Simulation summary

r2SCAN+SOC gives Cs2InBr5 (space group P4/mmm) a formation enthalpy of -1.70 eV/atom.
r2SCAN-L predicts that ReTe<sub>2</sub> (space group P-6m2) (remark: doubtful: it includes the strain energy of another functional's geometry) has a formation enthalpy of 0.14 eV/atom.
DFT-LDA predicts that HfAg<sub>3</sub>NaTe<sub>4</sub> (space group P-43m) (remark: doubtful: it includes the strain energy of another functional's geometry) has a formation enthalpy of -0.40 eV/atom.
PET-OMat-S (machine-learned potential) gives TaHf<sub>3</sub>S<sub>5</sub>Te<sub>3</sub> (space group P3m1) (remark: doubtful: it includes the strain energy of another functional's geometry) a formation enthalpy of -1.13 eV/atom.
r2SCAN meta-GGA gives Cd<sub>4</sub>SSe<sub>2</sub>Te (space group P2/m) a formation enthalpy of -0.57 eV/atom.
r2SCAN meta-GGA gives VInBaF<sub>6</sub> (space group P312) a formation enthalpy of -3.18 eV/atom.
r2SCAN meta-GGA predicts that Cd8S6TeSe (space group Pm) has a formation enthalpy of -0.75 eV/atom.
mBEEF predicts that Zn<sub>2</sub>Ni<sub>4</sub>Sc<sub>3</sub> (space group C2/m) (remark: doubtful: it includes the strain energy of another functional's geometry) has a formation enthalpy of -0.43 eV/atom.
DFT (PBEsol) gives Sr2CoPO6 (space group Fm-3m) a formation enthalpy of -2.20 eV/atom.
PET-OMat-S+D3(BJ) (machine-learned potential) predicts that TaKI<sub>6</sub> (space group C2/m) has a formation enthalpy of -0.98 eV/atom.
HSE06 hybrid DFT gives Sn<sub>2</sub>Ni<sub>2</sub>Sr (space group I4/mmm) a formation enthalpy of -0.40 eV/atom.
MACE-MPA-0 (machine-learned potential) predicts that HfYNO<sub>2</sub> (space group I2<sub>1</sub>2<sub>1</sub>2<sub>1</sub>) has a formation enthalpy of -2.92 eV/atom.
rMS-RPBEl gives Hg3Cd2S5 (space group R3m) (remark: doubtful: it includes the strain energy of another functional's geometry) a formation enthalpy of -0.25 eV/atom.
r2SCAN meta-GGA predicts that Al<sub>4</sub>Cu<sub>4</sub>NiCo (space group Cm) has a formation enthalpy of -0.18 eV/atom.
DFT (PBEsol) gives Co<sub>2</sub>RhIrMo<sub>4</sub> (space group P4/mmm) a formation enthalpy of -0.12 eV/atom.
SOGGA predicts that P<sub>3</sub>Se<sub>4</sub> (space group R-3m) (remark: doubtful: it includes the strain energy of another functional's geometry) has a formation enthalpy of 0.09 eV/atom.
HSE06 hybrid DFT gives LiGaSe2 (space group I-42d) (remark: doubtful: it includes the strain energy of another functional's geometry) a formation enthalpy of -1.05 eV/atom.
DFT (PBEsol) predicts that Fe<sub>7</sub>Mn (space group Im-3m) has a formation enthalpy of 0.04 eV/atom.
rev-vdW-DF2 predicts that Ga<sub>4</sub>In<sub>2</sub>Te<sub>3</sub>S<sub>3</sub> (space group Cm) has a formation enthalpy of -0.45 eV/atom.
r2SCAN+rVV10 predicts that tetragonal Hf₂SiPTe₂ (space group No. 115) has a formation enthalpy of -0.91 eV/atom.
DFT (PBEsol) predicts that Ca2FePtO6 (space group R-3) has a formation enthalpy of -1.83 eV/atom.
r2SCAN meta-GGA predicts that SnGe<sub>13</sub>Si<sub>2</sub> (space group P3m1) has a formation enthalpy of 0.04 eV/atom.
PET-OMat-S (machine-learned potential) predicts that Mo<sub>6</sub>AlNb (space group P4/mmm) has a formation enthalpy of -0.01 eV/atom.
HSE06 hybrid DFT predicts that Ge<sub>6</sub>SSe<sub>4</sub>Te (space group P3m1) (remark: doubtful: it includes the strain energy of another functional's geometry) has a formation enthalpy of -0.14 eV/atom.
RPA@r2SCAN gives Ti<sub>2</sub>AlC (space group Cmmm) a formation enthalpy of -0.23 eV/atom.
SCAN+rVV10 predicts that Ga<sub>2</sub>Au<sub>2</sub>LaMg<sub>2</sub> (space group R-3m) has a formation enthalpy of -0.80 eV/atom.
OFR2 gives TiPt3Al5 (space group Imm2) (remark: doubtful: it includes the strain energy of another functional's geometry) a formation enthalpy of -0.87 eV/atom.
MACE-MPA-0 (machine-learned potential) gives AuY<sub>3</sub> (space group Cmcm) a formation enthalpy of -0.45 eV/atom.
r2SCAN meta-GGA gives Ti<sub>5</sub>Co<sub>6</sub>Nb (space group Cmmm) (remark: doubtful) a formation enthalpy of -0.37 eV/atom.
PET-OMat-S (machine-learned potential) gives Nb3CrAl2Ge2 (space group P3m1) (remark: not the ground state) a formation enthalpy of -0.05 eV/atom.
SCAN+rVV10 predicts that RuIr<sub>3</sub>Rh<sub>4</sub>Mn<sub>4</sub>Si<sub>4</sub> (space group P-43m) (remark: doubtful: it includes the strain energy of another functional's geometry) has a formation enthalpy of -0.70 eV/atom.
DFT (PBEsol) predicts that AuNa<sub>4</sub>I<sub>2</sub>Cl (space group P-1) has a formation enthalpy of -1.13 eV/atom.